DFT results

With r2SCAN, we obtain for the (11-20) facet of zirconium titanium arsenide (Zr3TiAs4) (P3m1, #156) (slab thickness = 3.7 Å) a nearest-neighbor distance averaged over all atoms of 2.585 Å, a distance between the top and bottom atomic planes of the slab of 2.533 Å and a shortest interatomic distance d_min of 2.503 Å.
Calculations on the (10-10) facet of titanium nickel silicide (TiNiSi) (P-62m, #189) (slab thickness = 5.2 Å) with r2SCAN yield a nearest-neighbor distance averaged over all atoms of 2.401 Å, a distance between the top and bottom atomic planes of the slab of 4.250 Å and a shortest interatomic distance d_min of 2.331 Å.
With r2SCAN, we obtain for the (100) facet of intermetallic Ti4NbGa3 (I4/mmm, #139) (slab thickness = 10.9 Å) a nearest-neighbor distance averaged over all atoms of 2.685 Å, a distance between the top and bottom atomic planes of the slab of 9.262 Å and a shortest interatomic distance d_min of 2.650 Å.
Calculations on the (010) facet of Ga2Al2PSb3 (Cm, #8) (slab thickness = 10.5 Å) with HSE06 yield a nearest-neighbor distance averaged over all atoms of 2.501 Å, a distance between the top and bottom atomic planes of the slab of 9.207 Å and a shortest interatomic distance d_min of 2.326 Å.
With r2SCAN, we obtain for the (0001) facet of intermetallic Pt3Sn (P6_3/mmc, #194) (slab thickness = 9.2 Å) a nearest-neighbor distance averaged over all atoms of 2.807 Å, a distance between the top and bottom atomic planes of the slab of 7.124 Å and a shortest interatomic distance d_min of 2.799 Å.
Calculations on the (110) facet of cubic CsK2Sb (slab thickness = 6.0 Å) with HSE06 yield a nearest-neighbor distance averaged over all atoms of 3.573 Å, a distance between the top and bottom atomic planes of the slab of 3.619 Å and a shortest interatomic distance d_min of 3.497 Å.
With r2SCAN, we obtain for the (110) facet of intermetallic Pt5Ag (P4/mmm, #123) (slab thickness = 9.8 Å) a nearest-neighbor distance averaged over all atoms of 2.741 Å, a distance between the top and bottom atomic planes of the slab of 8.162 Å and a shortest interatomic distance d_min of 2.699 Å.
Calculations on the (001) facet of titanium iridium oxide (Ti2IrO5) (C2/m, #12) (slab thickness = 9.7 Å) with r2SCAN yield a nearest-neighbor distance averaged over all atoms of 1.910 Å, a distance between the top and bottom atomic planes of the slab of 7.888 Å and a shortest interatomic distance d_min of 1.789 Å.
With r2SCAN, we obtain for the (100) facet of intermetallic NbAu (Cmme, #67) (slab thickness = 5.4 Å) a nearest-neighbor distance averaged over all atoms of 2.787 Å, a distance between the top and bottom atomic planes of the slab of 3.924 Å and a shortest interatomic distance d_min of 2.715 Å.
Calculations on a (110) film of KNa2Sb (about 8 Å thick, with In for the outermost Na) with PBEsol yield a nearest-neighbor distance averaged over all atoms of 3.317 Å, a geometric thickness (center to center of the outermost atoms) of 7.459 Å and a nearest-neighbour separation between a substitutional atom and the host film of 3.300 Å.
With r2SCAN, we obtain for the (11-20) facet of strontium cobalt copper phosphide (Sr2CoCuP2) (P-6m2, #187) (slab thickness = 5.9 Å) a nearest-neighbor distance averaged over all atoms of 2.491 Å, a distance between the top and bottom atomic planes of the slab of 4.230 Å and a shortest interatomic distance d_min of 2.206 Å.
With HSE06+D3, we obtain for a sheet of Hf2ZrTiS8 (Pm) (2 layers) a nearest-neighbor distance averaged over all atoms of 2.486 Å, a geometric thickness (center to center of the outermost atoms) of 8.940 Å and a mean interlayer distance of 5.990 Å.
With PBEsol, we obtain for a (001) slab of intermetallic BaY3Ru (thickness: approx. 13 Å, indexing: ordered cell, substitution: Sr for outermost Ba) a nearest-neighbor distance averaged over all atoms of 2.900 Å, a geometric thickness (center to center of the outermost atoms) of 11.25 Å and a nearest-neighbour separation between a substitutional atom and the host film of 3.861 Å.
Calculations on the (10-10) facet of intermetallic Ru5Co (R32, #155) (slab thickness = 8.0 Å) with r2SCAN yield a nearest-neighbor distance averaged over all atoms of 2.546 Å, a distance between the top and bottom atomic planes of the slab of 6.563 Å and a shortest interatomic distance d_min of 2.489 Å.
With r2SCAN, we obtain for the (11-20) surface of HfIrGe (P63mc) (10.6 Å film) a nearest-neighbor distance averaged over all atoms of 2.554 Å, a distance between the top and bottom atomic planes of the slab of 8.969 Å and a shortest interatomic distance d_min of 2.475 Å.
With r2SCAN, we obtain for the (100) surface of Rh2PdSn (I4/mmm) (4.1 Å film) a nearest-neighbor distance averaged over all atoms of 2.674 Å, a distance between the top and bottom atomic planes of the slab of 2.180 Å and a shortest interatomic distance d_min of 2.661 Å.